r2SCAN-D4/SMD//B3LYP-D4 predicts that Si-Si bond breaking in SiH₂-Si by HF₂⁻/NH₄⁺ in water, edge site, ten-atom Si cage with H termination, (100)-face cluster model (associative reaction path, 1 M etchant as a preformed complex, 3 added explicit waters) (remark: this method missed its lab check; the change with temperature is unreliable; rough, as its top isn't a saddle; B3LYP-D4 and ωB97M-V disagree, so the saddle may be misplaced) has a per-bond log10 TST rate (rate in s⁻¹) for 1 M preassociated etchant at T = 80 °C of -4.5.
PBE0-D3(BJ)/SMD//B3LYP-D4 gives F⁻ attack on SiH₂(OH)-H in water with cleavage of the Si–H bond (3 extra explicit H2O, [etchant] = 1 M, associative pathway) (remark: this method missed its lab check; the change with temperature is unreliable) a log10 of the Eyring rate constant per bond (s⁻¹) at 80 °C and 1 M etchant of -1.3.
LC-ωPBE-D3(BJ)/SMD//B3LYP-D4 gives aqueous H₂O₂ oxidation, with HF participating, of the Si–Ge bond in a cluster mimicking SiGe (Si(GeH₃)₃-GeH₃) (extra explicit H2O: 3, etchant: 1 M and preassociated, oxidation: single-step) (remark: this method missed its lab check; the change with temperature is unreliable; ωB97M-V's barriers for Ge and SiGe are far above those from measured etch rates) a per-bond log10 TST rate (rate in s⁻¹) for 1 M preassociated etchant at T = 80 °C of -14.1.
LC-ωPBE-D3(BJ)/SMD//B3LYP-D4 predicts that the aqueous cleavage of the Si-O bond of Si(OH)2-O in the ring Si(OH)2O(SiH2O)4 (a cluster model of SiO2) by HF with HCl (associative reaction path, 1 M etchant as a preformed complex, 3 added explicit waters) (remark: this method missed its lab check; the change with temperature is unreliable) has a per-bond log10 TST rate (rate in s⁻¹) for 1 M preassociated etchant at T = 80 °C of 2.3.
r2SCAN-D4/SMD//B3LYP-D4 gives the aqueous cleavage of the Si-O bond of Si(OH)3-OAl(OH)3⁻ (a cluster model of a silicate of Al) by acid hydrolysis with H3O⁺ (3 extra explicit H2O, [etchant] = 1 M, associative pathway) (remark: this method missed its lab check; the metal has fewer neighbors than in many solids, so may react far more easily than its film; the metal may hold too few waters; forms with a further bridge, which can be much lower, were left out) a log10 of the Eyring rate constant per bond (s⁻¹) at 25 °C and 1 M etchant of -1.0.
r2SCAN-D4/SMD//B3LYP-D4 gives SiGe etching by aqueous HF₂⁻ plus NH₄⁺ (cluster Ge(SiH₃)₂(OH)-SiH₃, Ge-Si bond broken) (3 extra explicit H2O, [preassociated etchant] = 1 M, direct route, no adduct) (remark: this method missed its lab check; the change with temperature is unreliable; ωB97M-V's barriers for Ge and SiGe are far above those from measured etch rates) a per-bond log10 TST rate (rate in s⁻¹) for 1 M preassociated etchant at T = 80 °C of -11.1.
r2SCAN-D4/SMD//B3LYP-D4 predicts that the NH₃-promoted aqueous hydrolysis of the Si-Si bond of SiH(OH)₂-SiH₃ (Si cluster model) (3 extra explicit H2O, [etchant] = 1 M, associative pathway) (remark: this method missed its lab check; the change with temperature is unreliable) has a log10 of the Eyring rate constant per bond (s⁻¹) at 80 °C and 1 M etchant of 4.6.
ωB97M-V/C-PCM//B3LYP-D4 predicts that the aqueous cleavage of the Ge-H bond of GeH(SiH3)2-H (a cluster model of SiGe) by F⁻ with NH4⁺ (3 further explicit waters, etchant at 1 mol/L, its parts already together, direct path with no adduct) (remark: this method missed its lab check; the change with temperature is unreliable; ωB97M-V's barriers for Ge and SiGe are far above those from measured etch rates) has a per-bond log10 TST rate (rate in s⁻¹) for 1 M preassociated etchant at T = 80 °C of -10.7.